crystal; symmetry; theory; result
NiRh2Pt; P4/mmm, #123; r²SCAN; "mean Bader effective charge Q_B of Ni 0.39 e; mean Bader effective charge Q_B of Rh 0.02 e; mean Bader effective charge Q_B of Pt -0.42 e"
Cu2TeS; R3m; r²SCAN; "mean Bader effective charge Q_B of Cu 0.44 e; mean Bader effective charge Q_B of Te -0.13 e; mean Bader effective charge Q_B of S -0.74 e"
Pd5ZnSe; P4/mmm, #123; r²SCAN; "mean Bader effective charge Q_B of Pd -0.09 e; mean Bader effective charge Q_B of Zn 0.58 e; mean Bader effective charge Q_B of Se -0.15 e"
HgAsP; Cm, #8; r2SCAN+rVV10; "mean Bader effective charge Q_B of Hg 0.15 e; mean Bader effective charge Q_B of As 0.08 e; mean Bader effective charge Q_B of P -0.23 e"
ScHfCo2; P4/mmm, #123; r²SCAN; "mean Bader effective charge Q_B of Sc 1.47 e; mean Bader effective charge Q_B of Hf 1.31 e; mean Bader effective charge Q_B of Co -1.39 e"
thorium; Fm-3m, #225; r²SCAN; mean Bader effective charge Q_B of Th 0.00 e
LaY2Pd2; P4/mbm, #127; r²SCAN; "mean Bader effective charge Q_B of La 0.65 e; mean Bader effective charge Q_B of Y 1.52 e; mean Bader effective charge Q_B of Pd -1.84 e"
ordered Rb0.5K0.5Cl3; P2/m, #10; r2SCAN+rVV10; "mean Bader effective charge Q_B of Rb 0.88 e; mean Bader effective charge Q_B of K 0.89 e; mean Bader effective charge Q_B of Cl -0.30 e"